Calculated properties

Within rev-vdW-DF2, Sb2S2Se (R-3m) is found to have an effective mass of electrons of 0.16 m0. WMoSSe₃ (No. 12) was studied in rev-vdW-DF2 (remark: doubtful), where its effective mass of electrons equals 0.55 m0. SrMnTeO6 (P312) was studied in MS-PBEl, where its effective mass of electrons equals 0.96 m0. SrGa₂O₄ (No. 62) (using the CaGa₂O₄ cell parameters) was studied in r2SCAN, where its effective mass of electrons equals 0.32 m0. Within PBEsol, Sb₂TeO₆ (No. 68) is found to have an effective mass of electrons of 0.67 m0. Within r2SCAN, Hf₂Ag₂ZnF₁₄ (No. 12) (P = 7.5 GPa) is found to have an effective mass of electrons of 1.73 m0. Within HSE06+D3, C₁₀H₆S₂ (No. 2) (P = 0.5 GPa) is found to have an effective mass of electrons of 1.43 m0. Within r2SCAN, ordered Mg₀.₅Zn₀.₅S (No. 26) (-3.6% [010] uniaxial strain, lateral dimensions fixed) is found to have an effective mass of electrons of 0.25 m0. Rb₂PtF₆ (No. 164) was studied in rev-vdW-DF2 (remark: doubtful), where its effective mass of electrons equals 3.53 m0. Ga8AsP3Sb4 (C2) (on the lattice of Al8AsP3Sb4) was studied in SOGGA11 (remark: doubtful), where its effective mass of electrons equals 0.14 m0. Within PBEsol, ScHI₂ (No. 160) is found to have an effective mass of electrons of 1.03 m0. K₄Ge₄As₂SbP (No. 8) was studied in PBEsol, where its effective mass of electrons equals 0.13 m0. Within BEEF-vdW, C₈H₈OSe₂ (No. 2) (P = 0.5 GPa) (remark: doubtful) is found to have an effective mass of electrons of 5.62 m0. MgZnSn₂P₄O₁₆ (No. 12) (+1.5% biaxial strain parallel to (001)) was studied in PBEsol, where its effective mass of electrons equals 0.47 m0. Al₄Se₄BrClI₂ (No. 1) (using the Al₄Te₄BrClI₂ cell parameters) was studied in rev-vdW-DF2, where its effective mass of electrons equals 0.53 m0. Within LDA, AsFBr2 (Cm) is found to have an effective mass of electrons of 0.63 m0. Within mTASK, Ca6As3P (Cm) is found to have an effective mass of electrons of 0.58 m0. Within PBEsol, Na₂ZnMnCl₆ (No. 146) is found to have an effective mass of electrons of 1.25 m0. Within revTPSS, Cd₄S₂SeTe (No. 115) is found to have an effective mass of electrons of 0.09 m0. 1:2 ordered perovskite Ba₃MgTa₂O₉ (P = 6 GPa) was studied in HSE06, where its effective mass of electrons equals 0.65 m0. Within HSE06, NaScSe₂ (No. 156) (using the CuScSe₂ cell parameters) (remark: doubtful) is found to have an effective mass of electrons of 0.92 m0. MgNa2SnS4 (P-42m) was studied in LDA, where its effective mass of electrons equals 0.28 m0. Within mBJ, MgZn7O8 (Cm) (+1.6% biaxial strain in the (100) plane) is found to have an effective mass of electrons of 0.35 m0. Within revTPSS, SiC (P3m1) (+1% biaxial strain in the (11-20) plane) is found to have an effective mass of electrons of 0.34 m0. Measurements on unstrained SiC (phase not stated) find an electron mass of 0.6 m_e. Ca₃Al₃Sn₂VO₁₄ (No. 150) was studied in PBEsol (remark: doubtful), where its effective mass of electrons equals 2.22 m0. C₂₀H₁₄N₄ (No. 2) (P = 3 GPa) was studied in rVV10, where its effective mass of electrons equals 1.58 m0. LiLuCl₄ (No. 88) (+1.2% biaxial strain parallel to (100)) was studied in PBEsol, where its effective mass of electrons equals 3.15 m0. Rb₂SI₄ (No. 139) was studied in PBEsol, where its effective mass of electrons equals 0.46 m0. Within WC, Li₄HF₃ (No. 221) (uniaxial [111] strain of +0.75%) is found to have an effective mass of electrons of 1.21 m0. C₅H₄O₃ (No. 14) (P = 4 GPa) was studied in r2SCAN+D4, where its effective mass of electrons equals 2.33 m0. Cu₂HPSe₄ (No. 1) was studied in r2SCAN, where its effective mass of electrons equals 0.39 m0. SnO (No. 64) (P = 6 GPa) was studied in mBEEF, where its effective mass of electrons equals 0.24 m0.